Simulation summary

crystal; system; theory; remark; Rice-Wang strengthening energy per solute atom (positive = strengthening, negative = embrittling), solute left at its as-cleaved site [eV]; segregation-induced change in ideal work of fracture per unit area, solute staying at its as-cleaved site [J/m²]
sigma-9 (114)[1-10] symmetric tilt grain boundary in bcc Mo containing S; A = 0.84 nm² per solute; DFT-r2SCAN; only its sign was checked against measurements; -1.59; -0.30